DD-r²SCANH with spin-orbit coupling gives SnSr6O8 (space group Fm-3m, No. 225) a DD-r²SCANH E_g(min. direct) − E_g(fundamental) of 0.06 eV.
HSE06 gives TaAlO3 (space group C2/m, No. 12) a calculated minimum vertical gap between the valence and conduction bands of 1.46 eV, a calculated energy gap including spin-orbit interaction of 1.01 eV, a calculated density of 4.88 g/cm3 and an energy above the convex hull of competing phases of 615 meV per atom.
r2SCAN gives the (0001) face of Ir3NiY2 (space group R-3m, No. 166) (no spin) a surface energy per unit area of 2.02 J m⁻².
r2SCAN gives the (0 1 0) face of Mo5Nb5Si6 (space group Cm, No. 8) a surface energy per unit area of 2.39 J m⁻².